Q: What does r2SCAN give for a Ga atom (neighbours O at 1.85, 1.86, 1.99, 2.02 and 2.05 Å; nearest metal Ga at 2.72 Å; 2.43 Å from the defect) at an O vacancy (charge +1; the missing O was bonded to 2 Ga and 1 Zn; nearest metals Ga at 1.9 Å, Zn at 2.3 Å, Ga at 2.4 Å, Ga at 2.9 Å and Ga at 3.3 Å) in amorphous gallium-zinc oxide (2:1 Ga:Zn) (remark: not checked against measurements; a learned potential made the glass; this method's Ga and In couplings were 30 to 70% too small in two measured radicals; the isotropic part lacks core polarization; this form is never the stable one in HSE06)?
A: The ⁶⁹Ga isotropic HFC constant is 49.8 MHz, the principal hyperfine parameter A<sub>ii</sub>(⁶⁹Ga), smallest by absolute value is 46.8 MHz, the ⁶⁹Ga hyperfine tensor eigenvalue of second-largest magnitude is 46.8 MHz and the principal ⁶⁹Ga hyperfine coupling constant of largest magnitude is 55.7 MHz.

Q: What does LAK on r²SCAN geometries give for a Ga atom (neighbours O at 1.83, 1.89 and 1.90 Å; nearest metal Ga at 3.22 Å; 1.85 Å from the defect) with the most spin in its sphere at an O vacancy (charge +1; the missing O was bonded to 1 Ga and 2 Zn; nearest metals Ga at 1.9 Å, Zn at 2.3 Å, Zn at 2.5 Å, Ga at 3.3 Å and Ga at 3.5 Å) in amorphous gallium-zinc oxide (5:1 Ga:Zn) (remark: not checked against measurements; a learned potential made the glass; the isotropic part lacks core polarization; this form is never the stable one in HSE06)?
A: The ⁶⁹Ga isotropic HFC constant is 2492 MHz, the principal hyperfine parameter A<sub>ii</sub>(⁶⁹Ga), smallest by absolute value is 2419 MHz, the ⁶⁹Ga hyperfine tensor eigenvalue of second-largest magnitude is 2420 MHz and the principal ⁶⁹Ga hyperfine coupling constant of largest magnitude is 2638 MHz.

Task: estimate the HSE06 on r²SCAN geometries result for a Ga atom (neighbours O at 1.82, 1.91 and 1.99 Å; nearest metal Zn at 2.81 Å; 2.94 Å from the defect) with the most spin in its sphere at an O vacancy holding one H (charge 0; as H on metal; the missing O was bonded to 2 Ga and 1 Zn; nearest metals Ga at 1.8 Å, Zn at 2.0 Å, Ga at 2.9 Å, Zn at 3.0 Å and Zn at 3.1 Å) in amorphous gallium-zinc oxide (1:1 Ga:Zn) (remark: not checked against measurements; a learned potential made the glass; this method's Ga and In couplings were 30 to 70% too small in two measured radicals; the isotropic part lacks core polarization; this form is never the stable one in HSE06).
Answer: ⁶⁹Ga isotropic HFC constant 2378 MHz, principal hyperfine parameter A<sub>ii</sub>(⁶⁹Ga), smallest by absolute value 2304 MHz, ⁶⁹Ga hyperfine tensor eigenvalue of second-largest magnitude 2306 MHz and principal ⁶⁹Ga hyperfine coupling constant of largest magnitude 2523 MHz

Task: estimate the HSE06 on r²SCAN geometries result for a Ga atom (neighbours O at 1.82, 1.84, 1.85 and 1.89 Å; nearest metal Zn at 2.71 Å; 4.13 Å from the defect) at an O vacancy (charge +1; the missing O was bonded to 2 In, 1 Ga and 1 Zn; nearest metals Ga at 1.9 Å, Zn at 2.4 Å, In at 2.7 Å, In at 2.8 Å and Zn at 3.4 Å) in a-InGaZnO<sub>4</sub> at a low density of 4.75 g/cm³ (remark: not checked against measurements; a learned potential made the glass; this method's Ga and In couplings were 30 to 70% too small in two measured radicals; the isotropic part lacks core polarization; this form is never the stable one in HSE06).
Answer: ⁶⁹Ga isotropic HFC constant 42.2 MHz, principal hyperfine parameter A<sub>ii</sub>(⁶⁹Ga), smallest by absolute value 39.6 MHz, ⁶⁹Ga hyperfine tensor eigenvalue of second-largest magnitude 40.2 MHz and principal ⁶⁹Ga hyperfine coupling constant of largest magnitude 46.8 MHz